* cubic BN (F-43m), C–C complex (C_N–C_N), charge +1, spin 1/2, about C2v symmetry, nucleus: B with 3 N at 1.51 to 1.53 Å, 1.93 Å from the atom with the most spin, mean of 2 alike: DD-PBE0 on HSE06 geometries isotropic hyperfine parameter a for ¹¹B -2.05 MHz, ¹¹B anisotropic hyperfine constant b (A∥ = a + 2b) 4.02 MHz, ¹¹B quadrupolar coupling constant C_Q 2.53 MHz, ∫(ρ↑ − ρ↓) dV over the atom's Voronoi cell 0.038 electrons
* exchange reaction TaH₃F₂(g) + BH₃(g) → TaH₄F(g) + BH₂F(g): collision-limit rate theory on PBE0-D3(BJ)//ωB97X-D3(BJ) (remark: not checked against measurements; no saddle was found, and the real rate may be far lower; the pair may be trapped as a complex) upper limit to log₁₀ k at 100 °C (high-pressure limit, k in cm³ molecule⁻¹ s⁻¹) -19.4, upper limit to log₁₀ k at 200 °C (high-pressure limit, k in cm³ molecule⁻¹ s⁻¹) -16.9, upper limit to log₁₀ k at 300 °C (high-pressure limit, k in cm³ molecule⁻¹ s⁻¹) -15.3, upper limit to log₁₀ k at 400 °C (high-pressure limit, k in cm³ molecule⁻¹ s⁻¹) -14.1